## bare Mo(110), MoO2Cl2 adsorbed on a full inhibitor layer of trimethoxy(propyl)silane (bound by Si(nPr)(OMe)3 → SiC5H13O2* + CH2O* + ½ H2; 2.0 per nm²), 1.54 nm² cell
transition-state theory on optB88-vdW//r2SCAN+rVV10 results
remark: not checked against measurements; it binds more strongly between the inhibitors; the adsorbed precursor is ionized, so this holds only at about one per cell; with estimated vibrations
Arrhenius activation energy Ea,des for desorption of the intact molecule, T = 400 °C: 1.03 eV
log10 of the rate coefficient for molecular desorption in s⁻¹ at 250 °C: 6.4
log10 of the rate coefficient for molecular desorption in s⁻¹ at 400 °C: 8.7
log10 of the rate coefficient for molecular desorption in s⁻¹ at 550 °C: 10.1

## bare Si(100), with buckled dimers (p(2×2)), one impact of a neutral 5 eV Cl atom, incident along the normal, aimed at a point 0.1 Å from the highest Si atom, on a line that passes 0.10 Å from Si at the top and 1.82 Å from Si 1.4 Å below the top, slab at 0 K
r2SCAN results
remark: not checked against measurements; one trajectory, not a mean
lasting energy change (of the relaxed slab holding the Cl and whatever left it, at rest, over the untouched slab and the free projectile): -3.96 eV

## Y2Rh3Ge (space group R-3m)
RPBE + Boltzmann transport results
remark: the same calculation in r2SCAN missed its lab check
phonon-limited electrical resistivity along a at 295 K: 44.7 μΩ cm
phonon-limited electrical resistivity along c at 295 K: 17.7 μΩ cm
directionally averaged electron-phonon resistivity at 295 K: 29.6 μΩ cm

## Al(iPr2AMD)(CH3) adsorbed on NiAl(110) with mixed Al–Ni termination, iPr-amd: N,N'-diisopropylacetamidinate
rev-vdW-DF2 results
shortest Al–Ni bond length between adsorbate and surface: 2.37 Å
d_min(Al_ads-Al_surf): 2.95 Å
shortest N–Al bond length between adsorbate and surface: 2.17 Å
max. Al-C bond length (adsorbate): 2.45 Å
maximum C–C bond distance in the adsorbate: 1.53 Å
max. Al-N bond length (adsorbate): 2.04 Å

## CH3F/NiSi2(111) (Si-terminated)
rev-vdW-DF2 results
remark: this method missed its lab check on binding energies
harmonic free energy of adsorption at 10 Pa and 200 °C: 0.78 eV
harmonic free energy of adsorption at 10 Pa and 300 °C: 0.96 eV
harmonic free energy of adsorption at 10 Pa and 400 °C: 1.14 eV

## reconstructed fluorinated monoclinic HfO2(-111) surface bearing F, after replacement of 4.6 O atoms per nm² with 2 F each, 1.31 nm² cell
r2SCAN+rVV10 results
remark: a rebuilt layer, which a real surface needn't reach
broken backbonds per supercell: 4

## clean (110) surface of InP, reaction P2(g) → P2* (adsorption of a growth species), 1.47 nm² cell
r2SCAN+rVV10 results
remark: its k-points omit Γ, so the gap may be too wide
highest occupied level of the slab (before adsorption, relative to vacuum): -5.62 eV
lowest unoccupied level of the slab (before adsorption, relative to vacuum): -3.66 eV
highest occupied level of the slab (with the molecule adsorbed, relative to vacuum): -5.64 eV
lowest unoccupied level of the slab (with the molecule adsorbed, relative to vacuum): -4.10 eV

## low-density amorphous structure of InGaZnO4 at 5.24 grams per cubic centimetre, Ga atom (neighbours O at 1.85, 1.92, 1.99 and 2.00 Å; H at 1.65 Å; nearest metal In at 3.08 Å; 1.65 Å from the defect) at interstitial H (charge -1; as H on metal; nearest metals Ga at 1.6 Å, In at 2.0 Å, Ga at 2.9 Å, Ga at 3.1 Å and Ga at 3.1 Å)
HSE06 ΔSCF on r2SCAN geometries results
remark: not checked against measurements; a learned potential made the glass; usually not the lowest form at this charge; without the cell's charged background, about 0.2 eV higher per unit of positive charge
Ga 2p BE shift vs. mean Ga BE of the defect-free film: -0.16 eV

## zincblende AlN with 18.8% Ge and 6.25% charge-compensating vacancies on the cation sublattice, stress-free, one quasi-random Al36Ge9N48 cell
r2SCAN+rVV10 results
Al effective coordination number: 3.9
mean interatomic distance from Al to its bonded neighbors: 1.885 Å
Ge effective coordination number: 3.8
mean interatomic distance from Ge to its bonded neighbors: 1.859 Å
N effective coordination number: 3.7
mean interatomic distance from N to its bonded neighbors: 1.880 Å

## reaction CoCl2* + Si* → CoCl* + SiCl* on Co/Si-terminated CoSi(100)
optB88-vdW//rev-vdW-DF2 results
remark: the same calculation in rev-vdW-DF2 missed its lab check; the saddle is only one stage's, and another may be higher; the barrier may be too low, as DFT didn't follow the whole path; DFT didn't follow the whole path; the top lies below the separated reactants or products
activation energy relative to the separately adsorbed reactants: 0.08 eV

## gallium mononitride, Va_Ga–H_i complex, charge -1, spin 1/2, about C1 symmetry
DD-PBE0 on HSE06 geometries results
net unpaired spin on all gallium atoms combined: -0.01 electrons
net unpaired spin on all hydrogen atoms combined: 0.00 electrons
net unpaired spin on all nitrogen atoms combined: 1.00 electrons

## 4H-carborundum, Cl_C–Va_C complex, on the quasi-cubic site of C and the quasi-cubic site of C, net spin 0 μB at charge +3 and 1 μB at charge +2, in a metastable form at charge +3
DD-r2SCAN + one-dimensional multiphonon theory with HSE06 coupling results
remark: from an extrapolated curve; other routes probably dominate; such values missed their lab check badly, and real capture can be far faster
direct non-radiative multiphonon capture cross-section for electrons at 300 K, defect initially in charge state +3: 4.3e-24 cm²

## Re2P (space group Pnma), r2SCAN structure, axes b < a < c
r2SCAN results
G/A (ballistic) across (111): 0.566 ×10¹⁵ S/m²

## Ru6 cluster on Ru(0001), lowest form found, unreacted with the surface
r2SCAN+rVV10 results
remark: this method missed its lab check
Eb = [n E_adatom/slab − E_cluster/slab − (n − 1) E_slab]/n: 0.58 eV
energy cost of splitting off one atom as an isolated adatom: 1.02 eV
E/atom above the bulk metal: 0.83 eV
Eb/n relative to isolated gas-phase atoms (positive = bound): 5.84 eV
energy cost of dividing into two surface-bound clusters with 3 and 3 atoms: 1.47 eV

## the aqueous equilibrium [Fe(H2O)6]²⁺ + CN⁻ ⇌ [Fe(CN)(H2O)5]⁺ + H2O, ligand, in any protonation state: cyanide
r2SCAN-D4/SMD//B3LYP-D4 with no outer waters results
remark: the same calculation in ωB97M-V/SMD missed its lab check; the method's mean absolute error on like measurements is 8.8 log units
log₁₀ K_bind (25 °C): 11.1

## low quartz (silicon(IV) oxide), P_Si–Va_O complex, net spin 1 μB at charge 0 and 0 μB at charge -1, in a metastable form at charge -1
HSE06 results
remark: such values missed their lab check
energy released on relaxing charge state 0 from the equilibrium geometry of charge state -1 to its own: 1.39 eV
Huang–Rhys factor for lattice relaxation after the charge-state change -1 → 0, evaluated in charge state 0: 36
effective phonon energy at charge 0, 0/-1 configuration coordinate: 32 meV
energy released on relaxing charge state -1 from the equilibrium geometry of charge state 0 to its own: 1.51 eV
Huang–Rhys factor for lattice relaxation after the charge-state change 0 → -1, evaluated in charge state -1: 36
effective phonon energy at charge -1, 0/-1 configuration coordinate: 35 meV